Simulation summary

| compound | system | method | remark | result |
|---|---|---|---|---|
| hydrogen-covered AlN(000-1) | reaction Zn(C2H5)2(g) + H* → ZnC2H5* + C2H6(g) (exchange with a surface group; the molecule's C atom bonds to the surface group's H atom, and the rest of the molecule stays on the surface) at a surface N atom, H on three top atoms in four, 1.00 nm² cell | HSE06-D3(BJ)//r²SCAN+rVV10 | not checked against measurements | reactant adsorption energy (negative if bound) -1.40 eV; energy of the separated products relative to the separated reactants -1.11 eV; ΔE (separated reactants → adsorbed products, before desorption) -1.43 eV; desorption energy of the gas-phase product 0.32 eV |
| (101)-oriented alpha-cristobalite SiO2 with 4.9 Q3 Si-OH surface sites per nm² | band of the rock of CH3 bonded to N (mixed with the bend of OH bonded to Si; antisymmetric N-C stretch of CH3 bonded to N; the 3rd highest in wavenumber of 3 such; one mode per cell) at the reacting site after the step O-H* + Mo(NMe2)4 → O-Mo(NMe2)3* + HNMe2, 1.6 nm² cell | PBEsol | such values missed their lab check in r2SCAN+rVV10; the product may have lower forms | harmonic vibrational frequency 987 1/cm |
| a-InGaZnO4 with 6.9 surface OH sites per nm² | band of the umbrella of CH3 bonded to Al (one mode per cell) at the reacting site before the step O-AlMe(OiPr)* + H2O → O-Al(OH)(OiPr)* + CH4 (earlier: AlMe2(OiPr) monomer binds at O-H and loses Me as CH4), 1.2 nm² cell | PBEsol | not checked against measurements; one small patch, and a learned potential made the glass; rough, from few k-points | in-plane IR intensity per cell (x + y) 3.0 km/mol |
| pristine Mo(110) slab | band of the symmetric C-H stretch of CH3 bonded to Pt (one mode per cell) at the reacting site after the step Pt(MeCp)Me3 → Pt(MeCp)Me2* + Me*, 1.1 nm² cell | PBEsol | such values missed their lab check in r2SCAN+rVV10; other bonds also changed, which the equation doesn't show; the product may have lower forms | harmonic vibrational frequency 2924 1/cm |